Calculated properties

r²SCAN+rVV10 predicts that RaHgBr₄ (space group I4₁/amd) has an electron density of states mass of 0.34 m_e, an effective density of conduction states at 300 K of 4.9e+18 per cm³, a distance to the next conduction band of 0.99 eV, a hole mass of 3.6 m_e, a hole density of states mass of 11 m_e and an effective density of valence states at 300 K of 8.5e+20 per cm³.
r²SCAN predicts that Ba2OsN4 (space group P21/m) has an electron density of states mass of 1.9 m_e, an effective density of conduction states at 300 K of 6.4e+19 per cm³, a distance to the next conduction band of 0.56 eV, a hole mass of 12 m_e, a hole density of states mass of 18 m_e and an effective density of valence states at 300 K of 1.9e+21 per cm³.
r²SCAN+rVV10 predicts that Sr₂P₂S₆·10H₂O (space group P1̄) has an electron density of states mass of 1.2 m_e, an effective density of conduction states at 300 K of 3.1e+19 per cm³, a distance to the next conduction band of 0.16 eV, a hole mass of 41 m_e, a hole density of states mass of 13 m_e and an effective density of valence states at 300 K of 1.1e+21 per cm³.
r²SCAN+rVV10 gives Na₂TlYBr₆ (space group R3) an electron density of states mass of 9.0 m_e, an effective density of conduction states at 300 K of 6.8e+20 per cm³, a distance to the next conduction band of 0.01 eV, a hole mass of 3.7 m_e, a hole density of states mass of 8.2 m_e and an effective density of valence states at 300 K of 5.9e+20 per cm³.